Computed values

PBE gives WMoN2 [Pmm2] (+3% biaxial strain in the (001) plane, other dimensions held) (remark: without LO-TO splitting) a highest phonon wavenumber at q = 0 (without LO–TO splitting) of 537 cm⁻¹.
MACE-MPA-0 (machine-learned potential) gives a sheet of MgI2 (-0.8% uniaxial strain in its plane, at right angles to a shortest lattice vector) (remark: without LO-TO splitting) a highest phonon wavenumber at q = 0 (without LO–TO splitting) of 296 cm⁻¹.
PBE predicts that TiAl2 [Fm-3m] (remark: without LO-TO splitting) has a highest phonon wavenumber at q = 0 (without LO–TO splitting) of 314 cm⁻¹.
PBEsol predicts that GeZrSi2O8 [I-4m2] (remark: without LO-TO splitting) has a highest phonon wavenumber at q = 0 (without LO–TO splitting) of 1056 cm⁻¹.
PET-OMAD-S (machine-learned potential) predicts that PtAgIr3 [No. 160] (remark: without LO-TO splitting) has a highest phonon wavenumber at q = 0 (without LO–TO splitting) of 202 cm⁻¹.
PET-OMat-S (machine-learned potential) gives ThPt2Ge2 [P4/nmm] (remark: without LO-TO splitting) a highest phonon wavenumber at q = 0 (without LO–TO splitting) of 243 cm⁻¹.
PBEsol predicts that Cu2O [Pn-3m] (-3% uniaxial strain along [111]) (remark: without LO-TO splitting) has a highest phonon wavenumber at q = 0 (without LO–TO splitting) of 665 cm⁻¹. Experimentally, unstrained Cu2O (Pn-3m) has a highest zone-centre phonon of 79 meV (Γ4- (Γ15-) mode).
PET-MAD-S 1.6 (machine-learned potential) predicts that Pt3Cu2Hg3 [No. 99] (remark: without LO-TO splitting) has a highest phonon wavenumber at q = 0 (without LO–TO splitting) of 169 cm⁻¹.
PBE gives ordered Ge0.5Si2.5N4 [No. 6] (-1.5% uniaxial deformation along [010]) (remark: without LO-TO splitting) a highest phonon wavenumber at q = 0 (without LO–TO splitting) of 1028 cm⁻¹.
r2SCAN+rVV10 gives 1T-HfSe2 [No. 164] (remark: without LO-TO splitting) a highest phonon wavenumber at q = 0 (without LO–TO splitting) of 222 cm⁻¹.
MACE-MPA-0 (machine-learned potential) predicts that PdCo3Ge2Si2 [Pm] (remark: without LO-TO splitting) has a highest phonon wavenumber at q = 0 (without LO–TO splitting) of 346 cm⁻¹.
PBEsol predicts that ordered Mg0.5Hg0.5O [No. 156] (remark: without LO-TO splitting) has a highest phonon wavenumber at q = 0 (without LO–TO splitting) of 569 cm⁻¹.
PET-OMat-S+D3(BJ) (machine-learned potential) predicts that ordered In0.5Ga0.5Sb [No. 26] (remark: without LO-TO splitting) has a highest phonon wavenumber at q = 0 (without LO–TO splitting) of 207 cm⁻¹.
PET-MAD-S 1.6 (machine-learned potential) predicts that ordered Na0.8Li0.2F [No. 139] (remark: without LO-TO splitting) has a highest phonon wavenumber at q = 0 (without LO–TO splitting) of 476 cm⁻¹.
EAM (force field) gives Fe4Co3Pt [P4/mmm] (remark: doubtful: it relaxed to a cell whose proportions differ from the given one's by over 8%; without LO-TO splitting) a highest phonon wavenumber at q = 0 (without LO–TO splitting) of 289 cm⁻¹.
PBE gives MnSn2 [No. 140] (remark: without LO-TO splitting) a highest phonon wavenumber at q = 0 (without LO–TO splitting) of 211 cm⁻¹.